Computed values

InGaN2 (P-4m2); LDA; atomic volume 13 Å^3/atom